Q: What does PBE0-D3(BJ)//ωB97X-D3(BJ) give for the gas-phase dissociative ionization e⁻ + Mo(NtBu)(NMe2)2 → Mo(NtBu)(NMe2)⁺ + NMe2 + 2 e⁻ (remark: not checked against measurements; a ground state's spin is unsure)?
A: The thermochemical threshold energy at 0 K is 9.08 eV.